We ran GGA-PBEsol on TaBiCs<sub>4</sub>H<sub>12</sub> (space group P-3m1) and found that its formation enthalpy is 0.13 eV/atom.
We ran GGA-PBE on Sn<sub>5</sub>GaMn<sub>6</sub>Sc (space group P-6m2) and found that its formation enthalpy is -0.13 eV/atom.
When Ru<sub>3</sub>LuSi<sub>2</sub> (space group P6/mmm) is calculated with rVV10 (remark: doubtful: it includes the strain energy of another functional's geometry), the formation enthalpy is -0.49 eV/atom.
We ran SCAN on GaScSb<sub>2</sub> (space group P3m1) and found that its formation enthalpy is -0.26 eV/atom.
When TiNbSi4 (space group Amm2) is calculated with GGA-PBEsol, the formation enthalpy is -0.59 eV/atom.
We ran GGA-PBE on Mn<sub>3</sub>CrNaO<sub>8</sub> (space group P-1) (remark: doubtful: it includes the strain energy of another functional's geometry) and found that its formation enthalpy is -1.84 eV/atom.
When Ga<sub>7</sub>N<sub>4</sub>P<sub>3</sub> (space group R3m) is calculated with GGA-PBEsol, the formation enthalpy is -0.28 eV/atom.
When In3N4Tl (space group P3m1, #156) is calculated with PBE+SOC (remark: doubtful: it includes the strain energy of another functional's geometry), the formation enthalpy is 0.22 eV/atom.
When SrRuPt (space group Imma) is calculated with rSCAN (remark: doubtful: it includes the strain energy of another functional's geometry), the formation enthalpy is -0.32 eV/atom.
We ran GGA-PBEsol on Pb2HfZrO6 (space group Fm-3m) and found that its formation enthalpy is -2.58 eV/atom.
We ran GGA-PBE on ordered Cs<sub>0.5</sub>Li<sub>0.5</sub>TaO<sub>3</sub> (space group R3m) (remark: doubtful: it includes the strain energy of another functional's geometry) and found that its formation enthalpy is -2.45 eV/atom.
When SnGeTe4 (space group Cmmm) is calculated with PBE+D3(BJ) (remark: doubtful: it includes the strain energy of another functional's geometry), the formation enthalpy is 0.19 eV/atom.
When Pt<sub>2</sub>LiS<sub>3</sub> (space group R-3m) is calculated with GGA-PBE (remark: doubtful: it includes the strain energy of another functional's geometry), the formation enthalpy is -0.57 eV/atom.
We ran PET-OMAD-S (machine-learned potential) on Hf<sub>4</sub>CN<sub>3</sub> (space group C2/m) (ordered, space group C2/m, 38% unlike pairs) and found that its formation enthalpy is -1.76 eV/atom.
When CdZnS2 (space group Cm) is calculated with GGA-PBEsol, the formation enthalpy is -0.71 eV/atom.
When TaAs<sub>2</sub> (tantalum diarsenide) (space group C2/m) is calculated with PET-OMat-S (machine-learned potential), the formation enthalpy is -0.41 eV/atom.